MgCd2Hg2Te5 (Imm2, no. 44), biaxially strained by +1.5% in the (001) plane; evGW0@r2SCAN; calculated smallest direct gap 0.973 eV
HfTi3O8 (R-3m, no. 166); GW (G0W0 from r2SCAN); calculated smallest direct gap 2.766 eV